Computed values

Formula, Space group, Case, Theory, Remark, net magnetization [μ_B/atom]
(11-20) LiMnIrO6 surface, No. 149, 5.0 Å thin film, r2SCAN+rVV10, -, 0.33
(11-20) NiCu3 surface, No. 187, 6.2 Å thin film, DFT-LDA, -, 0.04
MoWMnAl, No. 216, -, GGA-PBEsol, -, 0.47
CoS2O6F2 (cobalt(II) fluorosulfate), No. 147, -, r2SCAN+rVV10, -, 0.27
(110) Rh5NiAl4 surface, No. 123, 6.3 Å thin film, r²SCAN, -, 0.22
HoNi2B2C (holmium nickel borocarbide), No. 139, "(100) surface, 5.2 Å thin film", GGA-PBEsol, -, 0.60
(110) zircon-type EuCrO4 surface, -, 7.7 Å thin film, HISS, -, 1.17
RhNi3, -, "thin film exposing the (100) face, t_film ≈ 8 Å, surface ∥ parent {0001}_hex, Pd replacing the outermost Ni", MGGAC, -, 0.64
CrRh, P4/mmm, "(110) surface, 7.4 Å film", v2-sregTM, -, 1.59
(110) TaFe surface, No. 221, 4.3 Å thin film, HISS, -, 0.49
NiF3 (nickel trifluoride), -, "thin film exposing the (11-20) face, ca. 10 Å thick", GGA-PBEsol, -, 0.25
Ni2Zn2Ge, -, "thin film exposing the (10-10) face, thickness ≈ 14 Å, indices referred to the ordered cell, Co substituted for the outermost Ni", HSE, -, 0.19
NiCuTe, -, "thin film exposing the (001) face, thickness ≈ 12 Å, indices referred to the ordered cell, Mn substituted for the outermost Cu", r²SCAN, -, 0.75
(0001) rhombohedral samarium oxyfluoride surface, -, 6.4 Å thin film, r²SCAN, -, 1.67
Hf2Ti2VSe10, No. 12, "nanosheet, 2L", HSEsol, -, 0.11
LaCoPO (lanthanum cobalt oxyphosphide), No. 129, "(100) surface, 9.7 Å thin film", vdW-DF-C09, -, 0.00
(0001) Ru2Co5 surface, No. 166, 14.2 Å thin film, GGA-PBEsol, -, 1.10
Ti3Mo2, -, "thin film exposing the (0001) face, ~9 Å slab cut parallel to {111} of the cubic parent structure, with V occupying the outermost Ti sites", PBEsol+SOC, -, 0.21
(001) FePd3Au surface, No. 15, 9.0 Å thin film, r²SCAN, -, 0.84
MnPd6Bi, P4/mmm, -, r²SCAN, -, 0.63
gadolinium aluminate perovskite, -, -, HSE12s, -, 1.40
ScIn2CrO6, No. 146, -, LDA+U, -, 0.30
ZrNbFe4, No. 216, -, mBEEF, -, 0.99
Fe2Al, I41/amd, -, HSE, -, 1.76
(001) Sr2CuP2O8 surface, No. 12, 12.6 Å thin film, HISS, not the ground state, 0.08
(11-20) NiAgCu5 surface, No. 160, 6.5 Å thin film, r²SCAN, -, 0.09
MnFeHfSi2, No. 119, -, HSE, -, 1.03
CoNi5, P4/mmm, "(101) surface, 7.1 Å film", r²SCAN, -, 0.95
CoCu4, -, "(0001) film, about 10 Å thick ({111} on the underlying cubic axes), with Ru for the outermost Cu", GGA-PBEsol, -, 0.42
Mn3PtS8, No. 166, "nanosheet, 1L", r2SCAN+rVV10, -, 0.75
(100) BaFeSi3 surface, No. 107, 8.5 Å thin film, GGA-PBEsol, -, 0.22
(010) SrVO3 surface, No. 11, 4.0 Å thin film, HLE17, -, 0.20